Calculated properties

Formula, System, Functional, Remark, Result
gaseous MnCl(CO)3, name: tricarbonylchloromanganese, CCSD(T)//ωB97X-D3(BJ), not checked against measurements, vertical ionization energy 9.49 eV
gaseous Cr(CO)4(NCMe), name: (acetonitrile)tetracarbonylchromium, PBE0-D3(BJ)//ωB97X-D3(BJ), not checked against measurements; the double hybrid and the other functionals disagree, vertical ionization energy 7.12 eV; vertical electron affinity 1.04 eV
gaseous PdCpF, name: (cyclopentadienyl)fluoropalladium, CCSD(T)//ωB97X-D3(BJ), not checked against measurements; a ground state's spin is unsure; spin-contaminated, vertical ionization energy 8.18 eV
gaseous RhOI2, name: diiodooxorhodium, CCSD(T)//ωB97X-D3(BJ), "not checked against measurements; this method's vertical and adiabatic electronic energies are in an impossible order, so at least one is poor", vertical ionization energy 9.06 eV; adiabatic ionization energy (the cation is rearranged) 9.53 eV